Simulation summary

When gaseous LaCl2(NMe3) (name: dichloro(trimethylamine)lanthanum) is calculated with ωB97M-V//ωB97X-D3(BJ) (remark: not checked against measurements), the adiabatic ionization energy is 4.88 eV.
We ran ωB97M-V//ωB97X-D3(BJ) on gaseous LaCpBr (name: bromo(cyclopentadienyl)lanthanum) (remark: not checked against measurements) and found that its adiabatic ionization energy is 5.12 eV.
We ran B2GP-PLYP-D3(BJ)//ωB97X-D3(BJ) on gaseous WCl5(OtBu) (name: (tert-butoxo)pentachlorotungsten) (remark: not checked against measurements; the ion is at best metastable) and found that its adiabatic ionization energy is 9.42 eV.
We ran ωB97M-V//ωB97X-D3(BJ) on gaseous SbCl2(NMe3) (name: dichloro(trimethylamine)antimony) (remark: not checked against measurements) and found that its adiabatic ionization energy is 6.01 eV.
When gaseous P(NHtBu)2 (name: bis(tert-butylamido)phosphorus) is calculated with ωB97M-V//ωB97X-D3(BJ) (remark: not checked against measurements), the adiabatic ionization energy is 5.11 eV.